Ba2Zn2BiSbF2 in P4mm; LDA; ΔE_f: -1.84 eV atom⁻¹
TiPt2S2Se4 in Cm; BEEF-vdW; ΔE_f: -0.61 eV atom⁻¹
LiSr2BiO in P4/mmm; PBEsol+D3(BJ); ΔE_f: -1.82 eV atom⁻¹
BaLaRh2Ge2 in P4mm; PET-OMAD-S (machine-learned potential); ΔE_f: -0.76 eV atom⁻¹